[r²SCAN] amorphous Ga-Zn-O with Ga:Zn = 2:1, Zn atom (with a share of the trapped electrons; neighbours O at 1.99, 2.10 and 2.35 Å; nearest metal Ga at 2.37 Å; 3.24 Å from the defect) at an O vacancy holding one H (charge -1; as H on metal; the missing O was bonded to 2 Ga and 2 Zn; nearest metals Ga at 1.6 Å, Ga at 2.1 Å, Zn at 2.4 Å, Zn at 3.3 Å and Zn at 3.4 Å) (remark: such values missed their lab check; a learned potential made the glass; metals trap two of the electrons; includes a lasting rearrangement of the glass): zinc-67 quadrupolar coupling C_Q = -30.5 MHz, η (EFG) = 0.79
[PBE0-D3(BJ)/SMD//B3LYP-D4] aqueous-phase germanium–silicon bond oxidation of Ge(OH)3-SiH3 (a model cluster for SiGe) with H2O2 as the oxidant and F⁻ present, 1 mol dm⁻³ preassociated etchant, 3 further water molecules treated explicitly, oxidation in more than one elementary step (remark: this method missed its lab check): G(Int3) − G(separated reactants), bond broken, nothing in its place, 25 °C = -27.1 kJ/mol, ΔG(TS4) vs. separated reactants (Si–F cleavage, 25 °C) = 31.4 kJ/mol, Gibbs energy of the fourth intermediate relative to the separated reactants (with the bond broken and nothing in its place, 25 °C) = -2.8 kJ/mol, Gibbs energy of the fifth transition state relative to the separated reactants (Ge-O forms, O-O breaks and H transfer, 25 °C) = 45.6 kJ/mol, relative Gibbs energy of the post-reaction complex (25 °C, separated reactants as zero) = -426.9 kJ/mol
[optB88-vdW//rev-vdW-DF2] Ti(N(CH3)2)4* -> Ti(N(CH3)2)3* + N(CH3)2* on Si-terminated C54-TiSi2(111) with 5.5×10¹⁴ I cm⁻² preadsorbed, periodic surface cell of 1.82 square nanometres (remark: the same calculation in rev-vdW-DF2 missed its lab check on clean surfaces' barriers; the barrier may be too high, as the path starts above the reactants' lowest state; the layer rearranges into a higher form than its reference, and a lower one may exist): Ea from the adsorbed reactant = 0.33 eV
[r2SCAN + one-dimensional multiphonon theory with HSE06 coupling] zinc-blende BN, B antisite on the N site (B_N), total spin moment of 1 μB in the +1 charge state and 2 μB in the 0 charge state (remark: the spin is unsure; from an extrapolated curve; other routes probably dominate; such values missed their lab check badly, and real capture can be far faster): direct MPE electron capture cross section at room temperature (initial charge +1) = 1.6e-23 cm²
[r2SCAN+rVV10] hydroxyl-covered monoclinic ZrO2(001) with a bridging OH density of 7.5 × 10¹⁴ cm⁻², N atom (in C6H16HfN2; bonded to 2 C and Hf, and to Zr of the surface) of the adsorbed product of the step O-H* + O-Hf(NEtMe)3* → (O)2Hf(NEtMe)2* + HNEtMe (earlier: Hf(NEtMe)4 binds at O-H and loses NEtMe as HNEtMe), 0.93 nm⁻² coverage (remark: the product may have lower forms): shortest N-C bond distance = 1.46 Å, max. N-C bond distance = 1.48 Å, interatomic distance between bonded N and Hf atoms = 2.22 Å, adsorbate–surface N–Zr bond length = 2.43 Å, z coordinate relative to the highest non-hydrogen atom of the slab without adsorbate = 1.2 Å
[rev-vdW-DF2] the reaction Ir(CH2CHCH2)(CO)3* → Ir(CH2CHCH2)(CO)2* + CO* on Ir(111) precovered with 3.1 CH2CHCH2 per nm², 1.61 nm² cell (remark: this method missed its lab check on clean surfaces' barriers; the clean surface's value is doubtful; it binds differently on the clean surface): change in apparent activation energy relative to the clean surface, both measured from the gas phase = 0.91 eV
[HSE06 (partly with r2SCAN force constants) + T-matrix and Boltzmann transport] wurtzite ZnO (P6_3mc, no. 186), substitutional Ce on the Zn site (Ce_Zn), 1×10²⁰ cm⁻³ of defects in the +2 charge state, neglecting phonon-carrier scattering (remark: the same calculation in r2SCAN missed its lab check on dopants that give free carriers): avg. phonon-defect scattering rate (ΔM only, f = 1.5 THz) = 1.8 ns⁻¹, avg. phonon-defect scattering rate (ΔM only, f = 2 THz) = 10 ns⁻¹, avg. phonon-defect scattering rate (ΔM only, f = 3 THz) = 36 ns⁻¹, avg. phonon-defect scattering rate (ΔM only, f = 4 THz) = 24 ns⁻¹
[HSE06 + transition-state theory with a kT/h prefactor] SiO2/Si(001) interface (model 2), Si dangling bond (backed by three Si, a centre of the Pb family) near the interface, 1.1 Å into the Si from interface 1, total charge +1, reaction: Si-H → bare Si + H in a nearby bond (remark: one path at one site in one model; this method missed its lab check): log10(k_reverse [s⁻¹]) at 125 °C, incl. ZPE = 4.5, log10(k_reverse [s⁻¹]) at 400 °C, incl. ZPE = 8.2
[PBEsol] Ti vacancy in a stack of monoclinic HfO2(010) between TiN(001) electrodes with 7.5 more O per nm², 4.4 Å into the electrode, measured from interface 1, bonded to 6×N, 9.4×10¹³/cm² (remark: one site in one model; not checked against measurements): formation energy at the electrode's Fermi level against hcp Ti = 4.33 eV
[r2SCAN with HSE06 band edges] Dy2O3 (Ia-3), P on O's site (remark: a further charge may be stable; this method missed its lab check): highest stable charge q = 7 e
[HSE06] wurtzite AlN (P63mc), Hf on Al's site next to Mg on Al's site, charge +1, spin 1/2, about Cs symmetry, nucleus: Al with 4 N at 1.87 to 1.91 Å, 1.91 Å from the atom with the most spin (remark: the isotropic part lacks core polarization): ²⁷Al isotropic hyperfine coupling constant = -27.1 MHz, ²⁷Al dipolar hyperfine coupling b (A∥ = a_iso + 2b) = 1.06 MHz
[PBEsol on HSE06 geometries] monoclinic HfO2, Ca–vacancy complex (Ca_Hf–V_O), charge -1, spin 1/2, on the O site with 3 Hf at a mean 2.08 Å, about C1 symmetry, nucleus: O with 4 Hf at 2.08 to 2.25 Å, 4.92 Å from the atom with the most spin: a_iso(¹⁷O) = -8.19 MHz, electron–nuclear dipolar coupling constant T for ¹⁷O (A∥ = A_iso + 2T) = -1.39 MHz, spin-up minus spin-down electron count in the atom's Voronoi cell = 0.011 electrons